Calculated properties

[r²SCAN] amorphous InGaZnO4 of low density (5.24 g/cm³), O atom (bonded to 2 In and 2 Zn; 2.84 Å from the defect) at interstitial H (charge -1; as H on metal; nearest metals In at 1.8 Å, In at 1.9 Å, Zn at 2.8 Å, Zn at 3.0 Å and Zn at 3.3 Å) (remark: such values missed their lab check; a learned potential made the glass; usually not the lowest form at this charge; includes a lasting rearrangement of the glass): C_Q(¹⁷O) = 2.39 MHz, asymmetry ηQ of the quadrupole coupling tensor = 0.09